Simulation summary

1. Re3Si in Fm-3m: r2SCAN bulk elastic modulus 338 GPa
2. Li2 Se1 Ta2 Te3 in P3m1, at 2 GPa: HSE06 calculated energy gap 0.92 eV
3. Ca5 Ga4 Ge1 in P4/mmm: r2SCAN cell volume per atom 24.2 Å^3/atom
4. Cd2 S5 Te1 Zn4 in P3, -4.5% biaxial strain in the (0001) plane: GW (G0W0@HSE06) calculated energy gap 2.92 eV
5. Hf1 Pt2 S2 Se4 in P3m1: r2SCAN (remark: doubtful: it includes the strain energy of another functional's geometry) E$_{f}$ -0.86 eV per atom
6. Au1 Ge1 Rh1 S4 in Imma, -2.25% biaxial strain in the (100) plane: TASK calculated minimum direct band gap 1.278 eV
7. Cr2 O8 Pb1 Sr1 in I$\bar{4}$m2: CAM-B3LYP+SOC lowest optical-branch frequency at the BZ center (negative for an imaginary mode) 57.24 cm-1
8. Ba2FeCu3Ga10 in Cm, at 10 GPa: r²SCAN+rVV10+SOC mean density of states in a window of roughly ±0.4 eV centred on E$_{F}$ 0.331 states/eV per atom
9. Ag2 Ba1 Cu2 Eu1 Ge4 in C222, +1% uniaxial strain along [001]: CHGNet 0.3.0 (machine-learned potential) total energy per atom referenced to zero strain 0.114 meV/atom, uniaxial stress σ (positive in tension) 0.184 GPa
10. Hf2 Se6 Zr1 in R$\bar{3}$: GW (G0W0@HSE06) calculated minimum direct band gap 2.135 eV
11. Hf1 Sn2 Te6 in C2/m, -0.5% uniaxial strain along [001]: LDA (remark: doubtful) mean density of states in a window of roughly ±0.2 eV centred on E$_{F}$ 0.517 states/eV per atom
12. Bi1 Cu3 in I4/mmm: PBEsol lowest optical-branch frequency at the BZ center (negative for an imaginary mode) 44.43 cm-1